Calculated properties

| crystal | system | theory | remark | core-level F 1s binding-energy shift relative to F bonded to C in gaseous Hhfac, a mean over 6 such atoms [eV] |
|---|---|---|---|---|
| surface-hydroxylated m-HfO2(-111) (2.3 OH_t and 2.3 OH_br per nm²) | F atom (in C5HF6O2; bonded to C; one of 6 alike) of reacted hexafluoroacetylacetone (enol) (split into C5HF6O2 (on Hf) and H (on O)), θ = 0.76 nm⁻² | HSE06 ΔSCF on r²SCAN+rVV10 geometries | not checked against measurements; other products may be lower | -0.95 |